compound & space group & functional & result \\
\hline
YTiRh2 & P4/mmm & DFT-r2SCAN & bare intraband plasma frequency ħω_p 4.31 eV; smallest principal value of unscreened ħω_p 4.12 eV; lowest bulk plasmon energy 11.18 eV; αs (opaque sample) 44 %; T_lum (film thickness 10 nm) 24 %; width of the hyperbolic region 0.00 eV \\
intermetallic Sr3Ni2Sn4 & C2/m & DFT-r2SCAN & bare intraband plasma frequency ħω_p 2.97 eV; smallest principal value of unscreened ħω_p 2.06 eV; lowest bulk plasmon energy 11.88 eV; αs (opaque sample) 50 %; T_lum (film thickness 10 nm) 33 %; width of the hyperbolic region 0.00 eV \\
intermetallic YMgPt4Ga2 & R-3m & DFT-r2SCAN & bare intraband plasma frequency ħω_p 5.28 eV; smallest principal value of unscreened ħω_p 3.79 eV; lowest bulk plasmon energy 13.04 eV; LSPR quality factor −ε′/ε″ (λ = 633 nm) 0.60; αs (opaque sample) 33 %; T_lum (film thickness 10 nm) 29 % \\
intermetallic Ba2NiPt & R3m & r²SCAN+rVV10 & bare intraband plasma frequency ħω_p 2.41 eV; smallest principal value of unscreened ħω_p 2.33 eV; lowest bulk plasmon energy 7.74 eV; αs (opaque sample) 54 %; T_lum (film thickness 10 nm) 36 %; width of the hyperbolic region 0.00 eV \\